Calculated properties

According to r2SCAN, barium orthoborate (Ba<sub>3</sub>(BO<sub>3</sub>)<sub>2</sub>) [R-3c] has an abs(C<sub>Q</sub>) for B of 2.60 MHz, a highest NQR transition frequency for B of 1.30 MHz, an electric field gradient V<sub>zz</sub> at O of -5.54 ×10²¹ V/m², an asymmetry parameter of the electric field gradient at O of 0.79, an abs(C<sub>Q</sub>) for O of 3.43 MHz and a highest NQR transition frequency for O of 0.940 MHz.
According to r2SCAN, BaBiTeO6 [P312] has an abs(C<sub>Q</sub>) for Bi of 160 MHz, a highest NQR transition frequency for Bi of 26.7 MHz, an electric field gradient V<sub>zz</sub> at Te of 2.12 ×10²¹ V/m², an asymmetry parameter of the electric field gradient at Te of 0.00, an electric field gradient V<sub>zz</sub> at O of 10.5 ×10²¹ V/m² and an asymmetry parameter of the electric field gradient at O of 0.69.
At the r2SCAN+rVV10 level, CuAsS [R-3m] shows an abs(C<sub>Q</sub>) for As of 29.1 MHz, a highest NQR transition frequency for As of 14.5 MHz, an electric field gradient V<sub>zz</sub> at S of 0.69 ×10²¹ V/m², an asymmetry parameter of the electric field gradient at S of 0.03, an abs(C<sub>Q</sub>) for S of 1.16 MHz and a highest NQR transition frequency for S of 0.578 MHz.
According to r2SCAN, LiN<sub>3</sub>·H<sub>2</sub>O [P6<sub>3</sub>/mcm] has an abs(C<sub>Q</sub>) for H of 0.254 MHz and a highest NQR transition frequency for H of 0.199 MHz.
At the r2SCAN+rVV10 level, C<sub>2</sub>H<sub>7</sub>ClN<sub>4</sub>S [P2<sub>1</sub>/c] shows an abs(C<sub>Q</sub>) for Cl of 3.74 MHz and a highest NQR transition frequency for Cl of 2.06 MHz.
According to r2SCAN, LaRu<sub>2</sub>Sn<sub>2</sub>B [P4/mmm] has an abs(C<sub>Q</sub>) for Ru of 40.0 MHz, a highest NQR transition frequency for Ru of 11.9 MHz, an electric field gradient V<sub>zz</sub> at Sn of 8.16 ×10²¹ V/m², an asymmetry parameter of the electric field gradient at Sn of 0.00, an electric field gradient V<sub>zz</sub> at B of 1.85 ×10²¹ V/m² and an asymmetry parameter of the electric field gradient at B of 0.00.
At the r2SCAN level, CrPd<sub>14</sub>Ge [P4/mmm] shows an abs(C<sub>Q</sub>) for Ge of 10.2 MHz and a highest NQR transition frequency for Ge of 1.70 MHz.
At the r2SCAN level, Na<sub>3</sub>MnCr<sub>2</sub>S<sub>6</sub> [C2/m] shows an abs(C<sub>Q</sub>) for Cr of 5.03 MHz and a highest NQR transition frequency for Cr of 2.64 MHz.
According to r2SCAN+U, Ca<sub>2</sub>NiTeO<sub>6</sub> [P2<sub>1</sub>/c] has an abs(C<sub>Q</sub>) for Ni of 3.05 MHz, a highest NQR transition frequency for Ni of 1.57 MHz, an electric field gradient V<sub>zz</sub> at Te of -1.16 ×10²¹ V/m² and an asymmetry parameter of the electric field gradient at Te of 0.54.
At the r2SCAN level, ordered V<sub>2</sub>In<sub>0.5</sub>Ga<sub>0.5</sub>C [P-6m2] shows an abs(C<sub>Q</sub>) for Ga of 54.5 MHz, a highest NQR transition frequency for Ga of 27.3 MHz, an electric field gradient V<sub>zz</sub> at C of 0.11 ×10²¹ V/m² and an asymmetry parameter of the electric field gradient at C of 0.00.
According to r2SCAN+U+rVV10, NaNiAl<sub>3</sub>Cl<sub>12</sub> [P2<sub>1</sub>/c] has an abs(C<sub>Q</sub>) for Ni of 4.83 MHz and a highest NQR transition frequency for Ni of 2.69 MHz.
At the r2SCAN level, Ba<sub>2</sub>Pt<sub>4</sub>CuSn<sub>3</sub> [P-4m2] shows an abs(C<sub>Q</sub>) for Cu of 6.39 MHz and a highest NQR transition frequency for Cu of 3.19 MHz.
At the r2SCAN+U level, BaZnCo<sub>2</sub>F<sub>8</sub> [P-1] shows an abs(C<sub>Q</sub>) for Zn of 11.2 MHz, a highest NQR transition frequency for Zn of 3.03 MHz, an electric field gradient V<sub>zz</sub> at Co of 6.45 ×10²¹ V/m², an asymmetry parameter of the electric field gradient at Co of 0.73, an abs(C<sub>Q</sub>) for Co of 65.5 MHz and a highest NQR transition frequency for Co of 13.2 MHz.
At the r2SCAN level, CaPdO<sub>3</sub> [R-3] shows an abs(C<sub>Q</sub>) for O of 8.15 MHz and a highest NQR transition frequency for O of 2.33 MHz.
According to r2SCAN, La<sub>2</sub>ScRh<sub>4</sub>P<sub>3</sub> [P-4m2] has an abs(C<sub>Q</sub>) for Sc of 10.9 MHz and a highest NQR transition frequency for Sc of 2.33 MHz.
At the r2SCAN level, ScPdAu [Cmcm] shows an abs(C<sub>Q</sub>) for Pd of 96.5 MHz and a highest NQR transition frequency for Pd of 27.1 MHz.
At the r2SCAN level, MgCoGa<sub>3</sub> [Pnma] shows an abs(C<sub>Q</sub>) for Co of 15.2 MHz and a highest NQR transition frequency for Co of 3.04 MHz.
At the r2SCAN level, NaGeO(AsO<sub>4</sub>) [C2/c] shows an abs(C<sub>Q</sub>) for Ge of 72.5 MHz, a highest NQR transition frequency for Ge of 12.0 MHz, an electric field gradient V<sub>zz</sub> at As of -2.20 ×10²¹ V/m², an asymmetry parameter of the electric field gradient at As of 0.77, an abs(C<sub>Q</sub>) for As of 16.6 MHz and a highest NQR transition frequency for As of 9.08 MHz.
At the r2SCAN+rVV10 level, C<sub>7</sub>H<sub>4</sub>CuNS<sub>2</sub> [I-4] shows an abs(C<sub>Q</sub>) for Cu of 52.9 MHz and a highest NQR transition frequency for Cu of 27.6 MHz.
According to r2SCAN, MoAuAl<sub>2</sub> [P4/mmm] has an abs(C<sub>Q</sub>) for Al of 9.37 MHz and a highest NQR transition frequency for Al of 2.73 MHz.
According to r2SCAN, Ta<sub>5</sub>GaAlSn [Fmmm] has an abs(C<sub>Q</sub>) for Al of 1.83 MHz, a highest NQR transition frequency for Al of 0.499 MHz, an electric field gradient V<sub>zz</sub> at Sn of 9.80 ×10²¹ V/m² and an asymmetry parameter of the electric field gradient at Sn of 0.44.
According to r2SCAN+rVV10, K<sub>2</sub>HfBr<sub>2</sub>Cl<sub>4</sub> [C2/m] has an abs(C<sub>Q</sub>) for Hf of 796 MHz, a highest NQR transition frequency for Hf of 170 MHz, an electric field gradient V<sub>zz</sub> at Br of 12.1 ×10²¹ V/m², an asymmetry parameter of the electric field gradient at Br of 0.11, an abs(C<sub>Q</sub>) for Br of 90.5 MHz and a highest NQR transition frequency for Br of 45.3 MHz.
According to r2SCAN, Mg<sub>2</sub>SbO<sub>2</sub>(AsO<sub>4</sub>) [Cmcm] has an abs(C<sub>Q</sub>) for Sb of 378 MHz, a highest NQR transition frequency for Sb of 112 MHz, an electric field gradient V<sub>zz</sub> at As of 3.21 ×10²¹ V/m², an asymmetry parameter of the electric field gradient at As of 0.83, an abs(C<sub>Q</sub>) for As of 24.2 MHz and a highest NQR transition frequency for As of 13.4 MHz.
According to r2SCAN, HfTiNi4Al2 [P4/mmm] has an abs(C<sub>Q</sub>) for Ti of 5.12 MHz, a highest NQR transition frequency for Ti of 1.10 MHz, an electric field gradient V<sub>zz</sub> at Ni of -0.36 ×10²¹ V/m², an asymmetry parameter of the electric field gradient at Ni of 0.43, an abs(C<sub>Q</sub>) for Ni of 1.42 MHz and a highest NQR transition frequency for Ni of 0.731 MHz.
At the r2SCAN level, Ti3NbZn [C2/m] shows an abs(C<sub>Q</sub>) for Zn of 5.45 MHz and a highest NQR transition frequency for Zn of 1.46 MHz.
According to r2SCAN, Ti<sub>2</sub>VMo<sub>6</sub> [C2/m] has an abs(C<sub>Q</sub>) for V of 1.32 MHz and a highest NQR transition frequency for V of 0.266 MHz.
According to r2SCAN+rVV10, (H<sub>3</sub>O)<sub>2</sub>ZrF<sub>6</sub> [C2/c] has an abs(C<sub>Q</sub>) for O of 8.45 MHz and a highest NQR transition frequency for O of 2.53 MHz.
According to r2SCAN+rVV10, ordered PbTe<sub>0.5</sub>S<sub>0.5</sub> [R-3m] has an abs(C<sub>Q</sub>) for S of 3.70 MHz and a highest NQR transition frequency for S of 1.85 MHz.
According to r2SCAN, BaZn<sub>2</sub>Ga<sub>2</sub> [I4/mmm] has an abs(C<sub>Q</sub>) for Ga of 23.4 MHz and a highest NQR transition frequency for Ga of 11.7 MHz.
At the r2SCAN level, Mg<sub>2</sub>NiIn [P6<sub>3</sub>/mmc] shows an abs(C<sub>Q</sub>) for Ni of 1.80 MHz, a highest NQR transition frequency for Ni of 0.898 MHz, an electric field gradient V<sub>zz</sub> at In of 22.7 ×10²¹ V/m², an asymmetry parameter of the electric field gradient at In of 0.00, an abs(C<sub>Q</sub>) for In of 423 MHz and a highest NQR transition frequency for In of 70.5 MHz.
At the r2SCAN level, NiGa<sub>2</sub>Al<sub>6</sub> [P-62m] shows an abs(C<sub>Q</sub>) for Ga of 23.3 MHz and a highest NQR transition frequency for Ga of 11.6 MHz.
At the r2SCAN level, SrCa<sub>2</sub>Pd<sub>7</sub>Pt<sub>2</sub> [R-3m] shows an abs(C<sub>Q</sub>) for Ca of 0.554 MHz and a highest NQR transition frequency for Ca of 0.119 MHz.